First-principles data

crystal  symmetry  functional  remark  total magnetic moment per atom [μB/atom]
tetragonal Ca4 Mg1 S5  I4/mmm, No. 139  r2SCANh  -  0.00
hexagonal Mg4 Ni1 O5  P63/mmc, No. 194  r2SCAN+U  the magnetic order is undecided  0.20
tetragonal Bi2 Ca1 Pd2 Ti1  I-42d, No. 122  r²SCAN  -  0.00
monoclinic Co3 P4 Si2  P21/c, No. 14  r²SCAN  the magnetic order is undecided  0.11
hexagonal Li1 Pd1  P-6m2, No. 187  r²SCAN  -  0.00
monoclinic Al3 Ca1 Mg1 P1 Si3 Sr1  Pm, No. 6  r²SCAN  -  0.00
CsCl-type LiAg  -  r²SCAN  -  0.00
hexagonal N2 Nb1 Y1  P63/mmc, No. 194  r²SCAN  -  0.00